First-principles data

According to r²SCAN+rVV10, a surface Ni atom (bonded to 6 Al and 3 Ni, and to N of the adsorbate; level with the adsorbate-free surface's top heavy atom) beside reacted N2O (split into N2 (on Ni) and O (on Al and Ni)) on bare NiAl(110) (coverage 1.08 per nm²) (remark: other products may be lower) has a Ni-Al bond length (min) of 2.41 angstrom, a maximum bond distance r$_{max}$(Ni–Al) of 2.67 angstrom, a shortest Ni-Ni bond distance of 2.78 angstrom, a largest bond length d(Ni–Ni) of 2.90 angstrom and a Ni–N bond length to the adsorbate of 1.84 angstrom.